α-cristobalite SiO2(101) with 4.9 single silanols per nm², band of the Hf-O stretch of O bonded to Hf and Mg (mixed with the Mg-O stretch of O bonded to Hf and Mg; one mode per cell) at the reacting site after the step Mg-O-H* + HfCl4 → Mg-O-HfCl3* + HCl (earlier: MgCp2 binds at O-H and loses Cp as CpH, then H2O replaces the grafted group's Cp with OH, releasing CpH), 1.6 nm² cell by GGA-PBEsol (remark: not checked against measurements; the product may have lower forms) → infrared intensity per cell for polarization perpendicular to the surface 93 km/mol
(OH + H)/Si(100)-(2×1) with one pair on every dimer and all pairs oriented alike along the row, band of the N-C stretch of CH2 bonded to C and N (mixed with the N-C stretch of CH3 bonded to N; the higher in wavenumber of 2 such; 2 modes per cell) at the reacting site after the step O-H* + Hf(NEtMe)4 → O-Hf(NEtMe)3* + HNEtMe, A$_{cell}$ = 1.2 nm² by GGA-PBEsol (remark: not checked against measurements; the product may have lower forms; rough, from few k-points) → IR intensity per cell summed over both in-plane directions 79 km/mol
clean a-InGaZnO$_{4}$, band of the Ga-O stretch of O bonded to Al and Ga (mixed with the Al-O stretch of O bonded to Al and Ga; one mode per cell) at the reacting site after the step AlMe2* → AlMe* + Me* (earlier: AlMe3 monomer dissociates at its bond to Me), A$_{cell}$ = 1.2 nm² by GGA-PBEsol (remark: not checked against measurements; one small patch, and a learned potential made the glass; the product may have lower forms; rough, from few k-points) → IR intensity per cell summed over both in-plane directions 85 km/mol